DFT results

In₅As₄Sb (space group I4̄), neutral Sb-on-As antisite (SbAs), 30-atom cell
functional: GGA-PBE
average outward displacement of the defect's nearest neighbors: 0.135 Å
max. displacement of host atoms: 0.139 Å

TiMoSe2Te2 (space group P-6m2), neutral Te vacancy, 24-atom cell
functional: rev-vdW-DF2
average outward displacement of the defect's nearest neighbors: 0.294 Å
max. displacement of host atoms: 0.597 Å

PdZnAl₄ (space group R3̄m), neutral Zn-on-Pd antisite (ZnPd), 24-atom cell
functional: GGA-PBEsol
average outward displacement of the defect's nearest neighbors: 0.036 Å
max. displacement of host atoms: 0.039 Å

Al₄TeSeS₂ (space group P3m1), neutral vacancy on the S sublattice (VS) (site 2 of 2), 72-atom cell
functional: r²SCAN+D3(BJ)
average outward displacement of the defect's nearest neighbors: -0.163 Å
max. displacement of host atoms: 0.173 Å

β-Si3N4 (space group P63/m), neutral N vacancy (site 2 of 2), 28-atom cell
functional: GGA-PBEsol
average outward displacement of the defect's nearest neighbors: -0.093 Å
max. displacement of host atoms: 0.095 Å

Au3Mg2 (space group P-3m1), neutral Au-on-Mg antisite, 30-atom cell
functional: r²SCAN
average outward displacement of the defect's nearest neighbors: -0.009 Å
max. displacement of host atoms: 0.493 Å

In₂GaAlAs₄ (space group Pmm2), neutral In-on-As antisite (InAs) (next to 2 Al and 2 Ga), 32-atom cell
functional: GGA-PBEsol
average outward displacement of the defect's nearest neighbors: 0.143 Å
max. displacement of host atoms: 0.214 Å

VMn (space group Pm3̄m), neutral vacancy on the vanadium sublattice (v_{V}), 32-atom cell
functional: LDA
average outward displacement of the defect's nearest neighbors: 0.008 Å
max. displacement of host atoms: 0.069 Å

Sr₆GaN₅ (space group P6₃/mcm), neutral vacancy on the Sr sublattice (VSr), 24-atom cell
functional: GGA-PBEsol
average outward displacement of the defect's nearest neighbors: 0.201 Å
max. displacement of host atoms: 0.379 Å

AsPS3 (space group P21/c), neutral P vacancy, 40-atom cell
functional: PBE+D3(BJ)
average outward displacement of the defect's nearest neighbors: -0.202 Å
max. displacement of host atoms: 0.976 Å

NbMo₃As₄ (space group Pm), neutral vacancy on the Mo sublattice (VMo) (site 1 of 3), under -1% of biaxial strain in the (001) plane (on the ordered crystal's own axes), 32-atom cell
functional: GGA-PBEsol
average outward displacement of the defect's nearest neighbors: -0.092 Å
max. displacement of host atoms: 0.173 Å

SnSiGe2 (space group Pm), neutral Ge vacancy (site 6 of 6), 24-atom cell
functional: GGA-PBEsol
average outward displacement of the defect's nearest neighbors: -0.347 Å
max. displacement of host atoms: 0.556 Å

K4ICl3 (space group Pm-3m), neutral K vacancy (next to 4 Cl and 2 I), 32-atom cell
functional: r²SCAN
average outward displacement of the defect's nearest neighbors: -0.347 Å
max. displacement of host atoms: 1.632 Å

Cu₆GaSn (space group P6̄m2), neutral vacancy on the Cu sublattice (VCu) (site 2 of 2), 24-atom cell
functional: r²SCAN
average outward displacement of the defect's nearest neighbors: -0.015 Å
max. displacement of host atoms: 0.142 Å

SrTiO2Se (space group P4mm), neutral Ti-on-Sr antisite, 30-atom cell
functional: GGA-PBEsol
average outward displacement of the defect's nearest neighbors: -0.160 Å
max. displacement of host atoms: 0.189 Å

CaAgAs (space group P31m), neutral vacancy on the Ca sublattice (VCa), 27-atom cell
functional: r²SCAN
average outward displacement of the defect's nearest neighbors: -0.040 Å
max. displacement of host atoms: 0.113 Å

In₂Ga₂Se₃Te (space group P3m1), neutral vacancy on the Se sublattice (VSe) (site 1 of 3), 32-atom cell
functional: PBE+D3(BJ)
average outward displacement of the defect's nearest neighbors: -0.278 Å
max. displacement of host atoms: 0.283 Å

Al2CO (space group P-6m2), neutral C vacancy, 32-atom cell
functional: r²SCAN
average outward displacement of the defect's nearest neighbors: 0.016 Å
max. displacement of host atoms: 0.063 Å

AlBNP (space group P-6m2), neutral B-on-Al antisite, 48-atom cell
functional: PBE+D3(BJ)
average outward displacement of the defect's nearest neighbors: -0.286 Å
max. displacement of host atoms: 0.286 Å

In₂Ga₃As₅ (space group R3m), neutral In-on-Ga antisite (InGa) (site 1 of 3), 30-atom cell
functional: GGA-PBE
average outward displacement of the defect's nearest neighbors: 0.134 Å
max. displacement of host atoms: 0.147 Å

InGa5N6 (space group P3m1), neutral N vacancy (site 5 of 6), 36-atom cell
functional: GGA-PBE
average outward displacement of the defect's nearest neighbors: -0.064 Å
max. displacement of host atoms: 0.260 Å

VNbSe₄ (space group P6̄m2), neutral vacancy on the Nb sublattice (v_{Nb}), 24-atom cell
functional: PBE+D3(BJ)
average outward displacement of the defect's nearest neighbors: -0.023 Å
max. displacement of host atoms: 0.070 Å

rutile titanium(IV) oxide, neutral vacancy on the Ti sublattice (VTi), 24-atom cell
functional: GGA-PBEsol
average outward displacement of the defect's nearest neighbors: 0.154 Å
max. displacement of host atoms: 0.222 Å

TiMnPd₂Sb₂ (space group R3m), neutral Pd-on-Ti antisite (PdTi), 24-atom cell
functional: LDA
average outward displacement of the defect's nearest neighbors: 0.131 Å
max. displacement of host atoms: 0.137 Å